{"formula": "CaLa3Pt8", "sg": "R3m", "xc": "DFT (r2SCAN)", "stiffness coefficient c11 [GPa]": 243, "stiffness coefficient c12 [GPa]": 113, "stiffness coefficient c13 [GPa]": 105, "stiffness coefficient c33 [GPa]": 250, "stiffness coefficient c44 [GPa]": 56.6, "stiffness coefficient c14 [GPa]": -11.7}
{"formula": "LaYMo2Si2C", "sg": "Cm, No. 8", "xc": "DFT (r2SCAN)", "stiffness coefficient c46 [GPa]": 9.1}